According to r2SCAN+rVV10, an isolated slab with 4 metal-atom layers built from bulk P42/nmc HfO₂ in the (001) orientation (each surface loses 2 O per 25 Å² cell and gains 2 F per O lost, hkl referred to a 3.6 × 3.6 × 5.2 Å cell) (remark: not checked against measurements; the film left that phase as it relaxed, and what it became depends on the search) has a Δd_1,2/d_bulk (cation layers counted from the surface, average of both surfaces) of -1.1 % and a Δd_2,3/d_bulk (cation layers counted from the surface, average of both surfaces) of -2.1 %. At the PBE0-D3(BJ)/SMD//B3LYP-D4 with no outer waters and a literature proton hydration energy level, the aqueous half-reaction [NiCl2(H2O)4]⁺ + e⁻ ⇌ [NiCl2(H2O)4] (remark: the same calculation in ωB97M-V/SMD missed its lab check; the method's mean absolute error on like measurements is 0.38 V; spin-contaminated) shows an E°_red (vs. SHE) of 2.05 V. At the harmonic transition-state theory on r2SCAN+rVV10//rev-vdW-DF2 level, the reaction Mo(Cp)* → Mo(cyclo[CCHCHCHCH])* + H* on Mo(111) (remark: the same calculation in rev-vdW-DF2 missed its lab check on barriers) shows a log10(k_f/s⁻¹) at 200 °C of 0.4, a log10(k_f/s⁻¹) at 300 °C of 2.6, a log10(k_f/s⁻¹) at 400 °C of 4.1 and a lg(k_rev/s⁻¹) at 300 °C, site-normalised, unit coverages of 3.0. According to ωB97M-V/SMD//B3LYP-D4, the aqueous etch step in which HF₂⁻ breaks the Si-O bond of the Sn-silicate cluster Si(OH)₃-OSn(OH)₃ (explicit solvation by 3 further H2O, 1 mol dm⁻³ etchant, by an associative mechanism) (remark: this method missed its lab check; the metal has fewer neighbors than in many solids, so may react far more easily than its film; the metal may hold too few waters; forms with a further bridge, which can be much lower, were left out) has a Gibbs energy of activation at 25 °C taken as the largest increase from the reactants or any preceding minimum of 43.2 kJ mol⁻¹ and a base-10 logarithm of the per-bond Eyring rate in s⁻¹ at 25 °C and an etchant concentration of 1 mol L⁻¹ of 5.2. According to r2SCAN+rVV10, the reaction [C2H3O2]* + Mo(NMe2)4 → NMe2* + [C2H3O2]Mo(NMe2)3 (Mo(NMe2)4 = tetrakis(dimethylamido)molybdenum) at a full inhibitor layer of acetic acid (bound by AcOH + NH2* → C2H3O2* + NH3; 4.3 per nm²) on amorphous Si3N4 with 4.3 NH2 and 4.3 NH per nm² (1.16 nm² cell) (remark: one patch of a glass that a learned potential made; the slab has a lower form) has a transition-state Bader charge of the reacting Si atom of 3.13 e, a transition-state Bader charge of the reacting O atom of -1.43 e, a transition-state Bader charge of the reacting Mo atom of 2.13 e and a transition-state Bader charge of the reacting N atom of -1.17 e. At the r2SCAN on HSE06 geometries level, V_Al–N_O in sapphire (Al₂O₃) (charge -3, spin 1/2, about C1 symmetry, nucleus: O with 4 Al at 1.84 to 1.99 Å, 2.62 Å from the atom with the most spin) shows a C_Q(¹⁷O) of 2.19 MHz and a net spin within the atom's Voronoi cell of 0.042 electrons. According to r2SCAN ΔSCF on HSE06 geometries, an O atom (bonded to 3 Al at 1.72 to 1.89 Å; 3.7 Å from the defect's centre; 2.9 Å into the amorphous Al2O3 from the interface at the Ga face (0001) of GaN) at an O vacancy (charge 0; 2.7 Å into the amorphous Al2O3 from the interface at the Ga face (0001) of GaN) in a stack of GaN(0001) with an overlayer of Al₂O₃ (remark: atoms' shifts narrowly missed their lab check; one small model of the interface; the glass has partly ordered) has a defect-induced shift in the O 1s binding energy of the same atom of -0.04 eV. According to DFT (r2SCAN), interstitial W in alpha-AlF3 (space group R-3c) (remark: the spin is unsure; a lower state may be missing; this charge state isn't settled) has a W local moment for q = +5 (PAW sphere) of 0.90 Bohr magnetons, a W local moment for q = +4 (PAW sphere) of 1.78 Bohr magnetons, a W local moment for q = +3 (PAW sphere) of 2.66 Bohr magnetons, a W local moment for q = +2 (PAW sphere) of 1.83 Bohr magnetons, a W local moment for q = +1 (PAW sphere) of 0.90 Bohr magnetons and a W local moment for q = 0 (PAW sphere) of 1.76 Bohr magnetons. At the DFT-PBEsol level, a 6-atom Ag cluster on α-cristobalite SiO2(101) with 4.9 F per nm² (lowest form found, unreacted with the surface) (remark: the same calculation in r2SCAN+rVV10 missed its lab check; a cluster changed between flat and heaped in this method) shows a binding energy per atom relative to isolated adatoms (positive = bound) of 1.62 eV, an energy per atom relative to the bulk metal of 1.42 eV, a binding energy per atom relative to free atoms (positive = bound) of 1.67 eV, a reaction energy for dissociation into adsorbed fragments of 4 and 2 atoms of 2.35 eV and a reaction energy for dissociation into adsorbed fragments of 3 and 3 atoms of 3.52 eV. At the DFT (r2SCAN) level, the point defect Ti_Si in N₂OSi₂ (space group Cmc2₁, #36) (lowest-energy configuration for each charge state) (remark: not checked against measurements) shows a relaxation volume ΔV_rel of the -1 charge state, Fermi energy at the valence band edge of 13.7 Å^3 and a ΔV_rel (q = -1, E_F = E_C) of 3.0 Å^3. According to hybrid DFT (HSE06), the point defect V_P in InP (lowest-energy configuration for each charge state) has a P_min (q = -1, E_F at VBM), lowest principal value of the elastic dipole tensor P_ij (P > 0 for expansion) of -14.5 eV, a second-largest principal value of the elastic dipole tensor P_ij at q = -1 with the Fermi level at the valence band edge (positive sign for expansion) of -14.5 eV and a most positive principal value of the elastic dipole tensor for charge state -1, Fermi level pinned at the VBM (positive for an expansive defect) of -2.9 eV. According to rev-vdW-DF2, Co_2 on ML 1T-HfS₂ (before reaction with the surface) (remark: the same calculation in r2SCAN+rVV10 missed its lab check; rests on an intact structure that is metastable against reacting with the surface) has an energy of the heaped or upright form less the flat-lying form of 1.68 eV. At the ωB97X-D3(BJ) level, gaseous BCl2(OH)⁻ (doublet, anion of: dichloro(hydroxy)borane) (remark: the ion is at best metastable) shows a ZPE of 0.518 eV, a lowest harmonic vibrational frequency of 201 cm⁻¹ and a highest ν_harm of 3903 cm⁻¹. According to DFT (r2SCAN), an ordered alloy with As on 1 of 32 Si sites in Si (space group Fd3̄m, #227) (neutral Si₃₁As supercell, space group I4̄3m, uniaxial tension along [111], all other stress components relaxed) (remark: run without spin, though a magnetic state lies lower at the highest stress) has a true tensile stress at 15% strain of 18.5 GPa, a true tensile stress at 17.5% strain of 18.9 GPa, a true tensile stress at 18.2% strain of 18.9 GPa, a true tensile stress at 18.8% strain of 18.7 GPa, a true tensile stress at 19.4% strain of 18.7 GPa and a true tensile stress at 20% strain of 17.8 GPa. At the r2SCAN+rVV10 level, thiophene adsorbed on bare C54-TiSi2(001) (coverage 0.64 × 10¹⁴ cm⁻², molecular state) (remark: not checked against measurements; the thin slab distorts; the surface is metastable, as it has a lower form) shows an adsorption energy E_ads (negative = exothermic) of -1.78 eV. At the r2SCAN+rVV10 level, the reaction Si-O + HF → Si-F + H-O of one molecule with one Si-O bond in borophosphosilicate glass with three B and two P to 14 Si (modelled as Si28B6P4O75) (at one 1.61 Å bond picked as typical, with the attacked Si bonded to 4 O, and the leaving O to 2 Si at an angle of 137° to the bond, with the molecule beside it, before it reacts) (remark: the glass is a bond-switching model) shows a Si–O distance for the scissile bond (attacked to departing atom) of 1.64 angstrom, a distance of the molecule's fluorine atom from the attacked silicon atom of 3.29 angstrom, a distance between the attacking molecule's fluorine and the transferring hydrogen of 0.95 angstrom and a distance between the leaving O and the transferred H of 1.68 angstrom. At the transition-state theory on rev-vdW-DF2//r2SCAN+rVV10 level, the reaction [C4H12NSi]* + Ru(tmm)(CO)3 → [C4H12NSi]Ru(tmm)(CO)2* + CO (Ru(tmm)(CO)3 = tricarbonyl(trimethylenemethane)ruthenium) at a full inhibitor layer of bis(dimethylamino)dimethylsilane (bound by SiMe2(NMe2)2 + H* → SiC4H12N* + C2H7N; 3.1 per nm²) on amorphous Ta2O5 with 4.7 OH per nm² (1.27 nm² cell, gas at 10 Pa) (remark: not checked against measurements; one patch of a glass that a learned potential made; the slab has a lower form; with estimated vibrations) shows an activation energy from the local Arrhenius slope for gaseous product desorption at 250 °C of 0.20 eV and a lg(k_des/s⁻¹) for gaseous product desorption, T = 250 °C of 12.2. At the PBE0-D3(BJ)//ωB97X-D3(BJ) level, gaseous Bi(NH2)3 (name: triamidobismuth) (remark: not checked against measurements; the ion is at best metastable) shows a vertical detachment energy of the anion of 0.96 eV. At the r2SCAN-D4//ωB97X-D3(BJ) level, the gas-phase dissociative electron attachment e⁻ + SiCl2(NMe2) → SiCl(NMe2) + Cl⁻ (remark: not checked against measurements) shows a 0 K thermochemical limit for the reaction of -0.62 eV. According to hybrid DFT (HSE06), vacant O site near the boundary between non-crystalline Al₂O₃ and non-crystalline InGa₃Zn₂O₈ (2.8 Å deep in the a-InGa₃Zn₂O₈ layer measured from interface 2, bonded to 3 Ga and 1 Zn) (remark: one site in one model) has a total spin magnetisation in charge state +1 of 1 Bohr magnetons, a smallest Ga-Ga interatomic distance across the vacant site (charge state +1) of 3.11 angstrom and a highest Hirshfeld atomic spin density, on Ga, q = +1 of 0.36 Bohr magnetons. According to hybrid DFT (HSE06), a Si dangling bond (backed by three C) near the interface of nitrided SiO2 on the polar faces of 4H-SiC (0.7 Å into the 4H-SiC from interface 1, the Si face, (0001), of 4H-SiC against nitrided SiO2, total charge +1, reaction: Si-H → bare Si + H in a nearby bond) (remark: one path at one site in one model; this method missed its lab check) has an energy of the transition state relative to the neutral passivated site alone and a hole at the valence edge of 4H-SiC of 2.42 eV and an energy of the final state relative to the neutral passivated site alone and a hole at the valence edge of 4H-SiC of 2.34 eV. According to r2SCAN with half a core hole, an O atom (neighbours Ga at 1.82 Å (which has 4 O), Ga at 1.92 Å (5 O), Zn at 1.92 Å (4 O)) in amorphous 2:1:2 indium-gallium-zinc oxide (quenched structure 1, no defects, broadening of 1 eV, energy axis shifted so the ZnO peak matches experiment) (remark: such values missed their lab check; a learned potential made the glass) has a leading-edge position of the O K-edge XAS at σ_abs = 0.25 Mb of 532.69 eV, a center of gravity of the O K-edge absorption from 528 to 548 eV of 538.98 eV, an oxygen K-edge absorption peak energy (1st of 2 peaks) of 536.6 eV and an O K-edge NEXAFS peak energy (2nd peak out of 2) of 538.5 eV. At the PBEsol on r2SCAN geometries level, an interstitial Cu atom in sp²-bonded a-BN (energetically preferred site of each cell, arithmetic mean over cells) (remark: not checked against measurements; the glass is a bond-switching model; the guest binds to a flaw of the glass in some cells; a charge between them is left out, as it didn't stay on the guest) shows a transition level (+1/-1) above E_v of 1.36 eV. According to B3LYP-D4/C-PCM with 12 explicit outer waters, [Ce(HSO₄)(H₂O)₇]²⁺ in aqueous solution (square antiprismatic, doublet, ligand bound by 1 sulfuryl O, protonated at sulfuryl O; ligand, in any protonation state: sulfate) has a mean bond length from Ce to the ligand's sulfuryl O of 2.579 Å, an average Ce–OH₂ bond length of 2.578 angstrom, a no. of H-bonds donated to outer H₂O of 13 and a number of H-bonds accepted from outer-shell waters of 4. At the ωB97M-V//ωB97X-D3(BJ) level, the gas-phase dissociation IrS3⁺ (rearranged) → IrS2 + S⁺ (remark: not checked against measurements; unsure, as CCSD(T) disagrees; spin-contaminated; lacks the spin-orbit correction) shows an energy of dissociation at 0 K of 5.46 eV. According to r2SCAN ΔSCF, an In atom (with a share of the trapped electrons; neighbours O at 2.04, 2.15, 2.19 and 2.53 Å; nearest metal Ga at 2.67 Å; 2.87 Å from the defect) at an O vacancy holding one H (charge -1; as H on metal; the missing O was bonded to 3 In and 1 Ga; nearest metals Ga at 1.7 Å, In at 2.4 Å, In at 2.6 Å, In at 2.9 Å and In at 3.4 Å) in amorphous 3:1:1 indium-gallium-zinc oxide (remark: not checked against measurements; a learned potential made the glass; it may ionize in a larger cell; metals trap two of the electrons, and in HSE06 such forms are almost never as stable as charge +1; includes a lasting rearrangement of the glass; without the cell's charged background, about 0.2 eV higher per unit of positive charge) has an In 3d BE shift vs. mean In BE of the defect-free film of -0.52 eV. At the DFT-PBEsol level, (In, Mo) co-doped rutile TiO₂ with 2 In and 1 Mo on Ti sites in 8 formula units (lowest-energy config. found, stress = 0, s.g. Imm2) (remark: not checked against measurements) shows a theoretical energy gap of 2.1 eV. At the DFT (LDA) level, wurtzite ZnO containing 66.7 at.% magnesium relative to total cations ((0001) growth plane, -3% biaxial strain, disorder represented by a single quasi-random Mg₃₂Zn₁₆O₄₈ supercell) (remark: not checked against measurements) shows a static relative permittivity ε_r normal to c at constant strain of 6.19 and a static dielectric constant along c at fixed strain of 6.80. According to r2SCAN+rVV10, the reaction Al-N + H2 → Al-H + H-N of one molecule with one Al-N bond in AlN with an amorphous structure (at one 2.06 Å bond picked as typical, with the attacked Al bonded to 4 N, and the leaving N to 5 Al at angles of 90°, 96°, 110° and 154° to the bond) (remark: a learned potential made the glass; the molecule falls apart with no barrier) has a theoretical supercell band gap at Γ in the product state of 2.93 eV. According to DFT (r2SCAN), a Ga atom (bonded to 4 O; 3.97 Å from the defect) at an O vacancy (charge +2; the missing O was bonded to 3 In and 1 Ga; nearest metals Ga at 2.2 Å, In at 2.2 Å, In at 2.3 Å, In at 2.6 Å and Ga at 3.4 Å) in glassy InGaZnO₄ (remark: such values missed their lab check; a learned potential made the glass) has a nuclear quadrupole coupling constant C_Q of ⁷¹Ga of 18.2 MHz and an electric-field-gradient (EFG) asymmetry η of 0.63. According to scalar-relativistic r2SCAN, the isolated neutral P–Te diatomic system (lowest electronic state found, unrestricted calculation) has a number of unpaired electrons (n_α − n_β) at r = 0.7 Å of 1, a number of unpaired electrons (n_α − n_β) at r = 0.8 Å of 1, a number of unpaired electrons (n_α − n_β) at r = 0.9 Å of 1, a number of unpaired electrons (n_α − n_β) at r = 1 Å of 1, a number of unpaired electrons (n_α − n_β) at r = 1.1 Å of 1 and a number of unpaired electrons (n_α − n_β) at r = 1.2 Å of 1. According to RPBE on r2SCAN+rVV10 geometries, Zn on free-standing graphene with a quadruple vacancy formed by removing one C and its three nearest neighbours (remark: not checked against measurements; a lower path may be missing) has a barrier to cross the sheet from its landing position of 1.71 eV.